Calculated properties

amorphous In-Ga-Zn oxide (In:Ga:Zn = 3:1:2), O atom (of those within 4 Å) whose 1s level changes most at an O vacancy (charge +2) | LAK with a full core hole on r2SCAN geometries (remark: such values missed their lab check; a learned potential made the glass; some sites include a lasting rearrangement of the glass) | shift of the centroid of the O K-edge absorption (relative to the same atom without the defect, mean over 16 sites): -0.03 eV | shift of the centroid of the O K-edge absorption (relative to the same atom without the defect, lowest of 16 sites): -0.29 eV | shift of the centroid of the O K-edge absorption (relative to the same atom without the defect, highest of 16 sites): 0.35 eV | scatter (1σ) of the shift of the centroid of the O K-edge absorption (over 16 sites): 0.18 eV
amorphous InGaZnO4 of low density (4.75 g/cm³), O atom (of those within 4 Å) whose 1s level changes most at an O vacancy (charge +2) | r2SCAN with half a core hole (remark: such values missed their lab check; a learned potential made the glass; some sites include a lasting rearrangement of the glass) | shift of the centroid of the O K-edge absorption (relative to the same atom without the defect, mean over 15 sites): -0.11 eV | shift of the centroid of the O K-edge absorption (relative to the same atom without the defect, lowest of 15 sites): -0.41 eV | shift of the centroid of the O K-edge absorption (relative to the same atom without the defect, highest of 15 sites): 0.35 eV | scatter (1σ) of the shift of the centroid of the O K-edge absorption (over 15 sites): 0.21 eV
amorphous mixed oxide of indium, gallium and zinc in the atomic proportions 10:1:1, O atom (of those within 4 Å) whose 1s level changes most at an O vacancy (charge 0) | r2SCAN with a full core hole (remark: such values missed their lab check; a learned potential made the glass; most sites may ionize in a larger cell; some sites include a lasting rearrangement of the glass) | shift of the centroid of the O K-edge absorption (relative to the same atom without the defect, mean over 14 sites): -0.17 eV | shift of the centroid of the O K-edge absorption (relative to the same atom without the defect, lowest of 14 sites): -0.60 eV | shift of the centroid of the O K-edge absorption (relative to the same atom without the defect, highest of 14 sites): 0.10 eV | scatter (1σ) of the shift of the centroid of the O K-edge absorption (over 14 sites): 0.23 eV | shift of the centroid of the O K-edge absorption (relative to the same atom without the defect, mean over the 3 sites where it's bonded to 2 In and 1 Ga): -0.08 eV | shift of the centroid of the O K-edge absorption (relative to the same atom without the defect, mean over the 5 sites where it's bonded to 4 In): -0.18 eV